{"formula": "rhombohedral GaAl₆P₄As₃", "sg": "R3m, #160", "xc": "GGA-PBEsol", "elastic constant C13 [GPa]": 41.97, "elastic constant C33 [GPa]": 156.2, "elastic constant C44 [GPa]": 38.22, "Poisson's ratio νH in the Hill approximation": 0.269, "empirical-model Hv [GPa]": 6.592, "longitudinal acoustic velocity (polycrystalline average) [km/s]": 6.553}
{"formula": "rhombohedral SnGeMoSiO₆", "sg": "R3, #146", "xc": "rVV10", "elastic constant C13 [GPa]": 17.30, "elastic constant C33 [GPa]": 32.26, "elastic constant C44 [GPa]": 9.94, "highest phonon frequency at q = 0 for the cell used in the calculation [cm-1]": 650.8, "largest local spin magnetic moment μ_spin [μ_B]": 1.222, "Poisson's ratio νH in the Hill approximation": 0.348}
{"formula": "rhombohedral ZnSnSbBi", "sg": "R3m, #160", "xc": "GGA-PBEsol", "elastic constant C13 [GPa]": 26.07, "elastic constant C33 [GPa]": 65.27, "elastic constant C44 [GPa]": 15.44, "Poisson's ratio νH in the Hill approximation": 0.335, "longitudinal acoustic velocity (polycrystalline average) [km/s]": 3.088, "transverse elastic wave velocity in the polycrystal [km/s]": 1.537}
{"formula": "rhombohedral Ba₄N₂HI", "sg": "R3̄m, #166", "xc": "GGA-PBEsol", "elastic constant C13 [GPa]": 22.65, "elastic constant C33 [GPa]": 62.84, "elastic constant C44 [GPa]": 19.79, "Poisson's ratio νH in the Hill approximation": 0.283, "longitudinal acoustic velocity (polycrystalline average) [km/s]": 3.399, "transverse elastic wave velocity in the polycrystal [km/s]": 1.871}
{"formula": "tetragonal NbPt", "sg": "P4/mmm, #123", "xc": "DFT-LDA", "elastic constant C13 [GPa]": 200.4, "elastic constant C33 [GPa]": 450.6, "elastic constant C44 [GPa]": 172.5, "Poisson's ratio νH in the Hill approximation": 0.292, "longitudinal acoustic velocity (polycrystalline average) [km/s]": 5.418, "transverse elastic wave velocity in the polycrystal [km/s]": 2.934}
{"formula": "tetragonal Cs₂ZnCl₄", "sg": "I4/mmm, #139", "xc": "GGA-PBEsol", "elastic constant C13 [GPa]": 12.43, "elastic constant C33 [GPa]": 35.94, "elastic constant C44 [GPa]": 4.27, "Poisson's ratio νH in the Hill approximation": 0.314, "longitudinal acoustic velocity (polycrystalline average) [km/s]": 2.828, "transverse elastic wave velocity in the polycrystal [km/s]": 1.473}
{"formula": "rhombohedral Ba₂NiCu", "sg": "R3m, #160", "xc": "GGA-PBEsol", "elastic constant C13 [GPa]": 7.08, "elastic constant C33 [GPa]": 25.00, "elastic constant C44 [GPa]": 2.74, "directionally averaged bare plasma frequency [eV]": 3.243, "Drude ħω_p (ab-plane component) [eV]": 3.334, "c-axis unscreened plasma energy [eV]": 3.052}
{"formula": "rhombohedral SnZrBr₆", "sg": "R3̄, #148", "xc": "GGA-PBEsol", "elastic constant C13 [GPa]": 13.22, "elastic constant C33 [GPa]": 32.76, "elastic constant C44 [GPa]": 15.47, "Poisson's ratio νH in the Hill approximation": 0.250, "longitudinal acoustic velocity (polycrystalline average) [km/s]": 2.648, "transverse elastic wave velocity in the polycrystal [km/s]": 1.529}
{"formula": "hexagonal SrCaOTe", "sg": "P6₃mc, #186", "xc": "GGA-PBEsol", "elastic constant C13 [GPa]": 33.51, "elastic constant C33 [GPa]": 76.62, "elastic constant C44 [GPa]": 23.90, "Poisson's ratio νH in the Hill approximation": 0.315, "longitudinal acoustic velocity (polycrystalline average) [km/s]": 4.041, "transverse elastic wave velocity in the polycrystal [km/s]": 2.102}
{"formula": "trigonal RaSr₂Se₃", "sg": "P3̄m1, #164", "xc": "vdW-DF2", "elastic constant C13 [GPa]": 24.65, "elastic constant C33 [GPa]": 62.02, "elastic constant C44 [GPa]": 29.05, "Poisson's ratio νH in the Hill approximation": 0.238, "longitudinal acoustic velocity (polycrystalline average) [km/s]": 3.707, "transverse elastic wave velocity in the polycrystal [km/s]": 2.174}
{"formula": "tetragonal Co₃Al₂Si", "sg": "P4/mmm, #123", "xc": "GGA-PBEsol", "elastic constant C13 [GPa]": 158.8, "elastic constant C33 [GPa]": 277.6, "elastic constant C44 [GPa]": 144.2, "largest local spin magnetic moment μ_spin [μ_B]": 0.490, "Poisson's ratio νH in the Hill approximation": 0.278, "longitudinal acoustic velocity (polycrystalline average) [km/s]": 7.278}
{"formula": "rhombohedral SrRuZnH₆", "sg": "R3m, #160", "xc": "GGA-PBEsol", "elastic constant C13 [GPa]": 29.66, "elastic constant C33 [GPa]": 64.56, "elastic constant C44 [GPa]": 1.69, "Poisson's ratio νH in the Hill approximation": 0.394}
{"formula": "InGaAlP3", "sg": "P3m1", "xc": "GGA-PBEsol", "elastic constant C13 [GPa]": 42.22, "elastic constant C33 [GPa]": 157.0, "elastic constant C44 [GPa]": 36.94, "Poisson's ratio νH in the Hill approximation": 0.272, "empirical-model Hv [GPa]": 6.346, "longitudinal acoustic velocity (polycrystalline average) [km/s]": 5.905}
{"formula": "tetragonal LiZn₂InO₄", "sg": "I4̄2m, #121", "xc": "GGA-PBEsol", "elastic constant C13 [GPa]": 93.53, "elastic constant C33 [GPa]": 137.3, "elastic constant C44 [GPa]": 53.20, "Poisson's ratio νH in the Hill approximation": 0.360}
{"formula": "rhombohedral CuSnAsSb", "sg": "R3m, #160", "xc": "GGA-PBEsol", "elastic constant C13 [GPa]": 38.41, "elastic constant C33 [GPa]": 86.12, "elastic constant C44 [GPa]": 11.16, "directionally averaged bare plasma frequency [eV]": 4.119, "Drude ħω_p (ab-plane component) [eV]": 4.304, "c-axis unscreened plasma energy [eV]": 3.722}
{"formula": "KInS2", "sg": "I-4m2", "xc": "GGA-PBEsol", "elastic constant C13 [GPa]": 17.91, "elastic constant C33 [GPa]": 60.45, "elastic constant C44 [GPa]": 12.91, "Poisson's ratio νH in the Hill approximation": 0.309, "longitudinal acoustic velocity (polycrystalline average) [km/s]": 3.922, "transverse elastic wave velocity in the polycrystal [km/s]": 2.063}
{"formula": "hexagonal BaCu₂", "sg": "P6/mmm, #191", "xc": "GGA-PBEsol", "elastic constant C13 [GPa]": 32.01, "elastic constant C33 [GPa]": 58.82, "elastic constant C44 [GPa]": 22.81, "Poisson's ratio νH in the Hill approximation": 0.303, "longitudinal acoustic velocity (polycrystalline average) [km/s]": 3.428, "transverse elastic wave velocity in the polycrystal [km/s]": 1.822}
{"formula": "TiSi3C4", "sg": "P3m1", "xc": "GGA-PBEsol", "elastic constant C13 [GPa]": 83.39, "elastic constant C33 [GPa]": 452.1, "elastic constant C44 [GPa]": 36.07, "Poisson's ratio νH in the Hill approximation": 0.309, "longitudinal acoustic velocity (polycrystalline average) [km/s]": 9.731, "transverse elastic wave velocity in the polycrystal [km/s]": 5.114}
{"formula": "Nb2Ru", "sg": "I4/mmm", "xc": "DFT-LDA", "elastic constant C13 [GPa]": 171.2, "elastic constant C33 [GPa]": 362.3, "elastic constant C44 [GPa]": 74.87, "Poisson's ratio νH in the Hill approximation": 0.380, "longitudinal acoustic velocity (polycrystalline average) [km/s]": 5.705, "transverse elastic wave velocity in the polycrystal [km/s]": 2.514}
{"formula": "tetragonal ordered In₀.₈Ga₀.₂P", "sg": "I4̄, #82", "xc": "DFT-LDA", "elastic constant C13 [GPa]": 57.98, "elastic constant C33 [GPa]": 107.8, "elastic constant C44 [GPa]": 49.49, "Poisson's ratio νH in the Hill approximation": 0.284, "empirical-model Hv [GPa]": 5.681, "longitudinal acoustic velocity (polycrystalline average) [km/s]": 5.109}
{"formula": "tetragonal Ti₂NbBi", "sg": "P4/mmm, #123", "xc": "HSE", "elastic constant C13 [GPa]": 78.11, "elastic constant C33 [GPa]": 257.6, "elastic constant C44 [GPa]": 64.34, "Poisson's ratio νH in the Hill approximation": 0.281, "longitudinal acoustic velocity (polycrystalline average) [km/s]": 5.036, "transverse elastic wave velocity in the polycrystal [km/s]": 2.781}
{"formula": "tetragonal Ba₂SrIn", "sg": "P4mm, #99", "xc": "GGA-PBEsol", "elastic constant C13 [GPa]": 10.75, "elastic constant C33 [GPa]": 17.63, "elastic constant C44 [GPa]": 11.14, "directionally averaged bare plasma frequency [eV]": 2.658, "Drude ħω_p (ab-plane component) [eV]": 3.017, "c-axis unscreened plasma energy [eV]": 1.730}
{"formula": "HfVAl2", "sg": "P4/mmm", "xc": "GGA-PBEsol", "elastic constant C13 [GPa]": 98.57, "elastic constant C33 [GPa]": 182.9, "elastic constant C44 [GPa]": 120.1, "directionally averaged bare plasma frequency [eV]": 4.588, "Drude ħω_p (ab-plane component) [eV]": 4.480, "c-axis unscreened plasma energy [eV]": 4.797}
{"formula": "IrPtCu2", "sg": "P4mm", "xc": "GGA-PBEsol", "elastic constant C13 [GPa]": 202.8, "elastic constant C33 [GPa]": 249.3, "elastic constant C44 [GPa]": 131.2, "directionally averaged bare plasma frequency [eV]": 5.512, "Drude ħω_p (ab-plane component) [eV]": 5.942, "c-axis unscreened plasma energy [eV]": 4.532}